How well do first-principles methods describe NbSe2 (P63/mmc)?

Lattice constant c
- calculated, PBE+D3(BJ): 24.25 Å
- calculated, r2SCAN+rVV10: 25.1 Å
- calculated, r2SCAN+D3(BJ): 24.98 Å
- calculated, rev-vdW-DF2: 24.93 Å
- calculated, rVV10: 25.25 Å
- measured: 25.24 Å (4H, phase reported at Nb excess x 0.05-0.17)

Lattice constant a
- calculated, PBE+D3(BJ): 3.422 Å
- calculated, rVV10: 3.514 Å
- calculated, rev-vdW-DF2: 3.452 Å
- calculated, r2SCAN+rVV10: 3.477 Å
- calculated, r2SCAN+D3(BJ): 3.47 Å
- measured: 3.44 Å (4H, phase reported at Nb excess x 0.05-0.17)